Computed values

- ordered Al0.75In0.25P0.25As0.25Sb0.5 [Cm]: HSE06 calculated bandgap energy 0.6 eV
- La2Hf2O5Se2 [I4/mmm]: DD-RSH-CAM calculated bandgap energy 3.3 eV
- ordered In0.4Sc0.6N [C2/m]: PBEsol (remark: without LO-TO splitting) highest optical phonon frequency at Γ 583 cm-1
- RhNiZn2 [P4/mmm]: PBEsol Debye temperature from elastic wave velocities 407.2 K